DFT (PBEsol) gives the (11-20) surface plane of hexagonal Fe2AsI (space group No. 187) (film thickness 7.5 Å) an average nearest-neighbour interatomic distance of 2.407 Å, a film thickness (nucleus to nucleus) of 6.711 Å and a min. internuclear distance of 2.287 Å. rev-vdW-DF2 gives a sheet of rhombohedral GeSb2Te4 (space group No. 160) (number of layers: 2) an average nearest-neighbour interatomic distance of 2.987 Å, a vertical height h between the lowest and highest atoms of 24.98 Å and an average spacing between adjacent layers of 13.90 Å. DFT (PBE) predicts that the (11-20) surface plane of trigonal Al2GaSb3 (space group No. 156) (film thickness 4.4 Å) has an average nearest-neighbour interatomic distance of 2.644 Å, a film thickness (nucleus to nucleus) of 2.789 Å and a min. internuclear distance of 2.642 Å. DFT (PBEsol) predicts that the (101) surface plane of D0c AlPt3 (film thickness 6.7 Å) has an average nearest-neighbour interatomic distance of 2.681 Å, a film thickness (nucleus to nucleus) of 4.426 Å and a min. internuclear distance of 2.672 Å. PBE+D3(BJ) predicts that a sheet of TlGaSeTe (space group P63mc) (2 layers) has an average nearest-neighbour interatomic distance of 2.656 Å, a vertical height h between the lowest and highest atoms of 13.68 Å and an average spacing between adjacent layers of 8.371 Å. PBE+D3(BJ) predicts that a sheet of TiSn2S6 (space group C2/m) (2 layers) has an average nearest-neighbour interatomic distance of 2.499 Å, a vertical height h between the lowest and highest atoms of 8.808 Å and an average spacing between adjacent layers of 5.736 Å. DFT (PBEsol) gives the (11-20) surface plane of rhombohedral ordered Mg0.4Cd0.2Zn0.4S (space group No. 160) (film thickness 7.9 Å) an average nearest-neighbour interatomic distance of 2.329 Å, a film thickness (nucleus to nucleus) of 6.511 Å and a min. internuclear distance of 2.241 Å. DFT (PBEsol) predicts that the (11-20) surface plane of trigonal ordered Ga0.75Al0.25As (space group No. 156) (film thickness 4.0 Å) has an average nearest-neighbour interatomic distance of 2.408 Å, a film thickness (nucleus to nucleus) of 2.485 Å and a min. internuclear distance of 2.406 Å.